Simulation summary

formula	space group	method	shear modulus (VRH average) [GPa]	isotropic Young's modulus in the Voigt–Reuss–Hill (VRH) scheme [GPa]	stiffness matrix element C11 [GPa]	stiffness matrix element C12 [GPa]	stiffness matrix element C13 [GPa]
K2PdCl4	P4/mmm	r2SCAN	9.18	23.00	33.60	5.88	8.54